{"compound": "NaRhF6", "space_group": "Fm-3m", "method": "r²SCAN", "formation energy from the elements [eV/atom]": -1.98}